Computed values

[r2SCAN on r2SCAN+rVV10 geometries] bare Ru(0001), surface Ru atom (bonded to 9 Ru, and to N of the adsorbate; 0.1 Å above the adsorbate-free surface's top heavy atom) beside intact adsorbed N2, coverage 0.99 per nm²: Bader atomic charge q(Ru) in the electronic ground state = 0.12 e, final-state Bader charge of Ru, including the core-hole charge = -0.16 e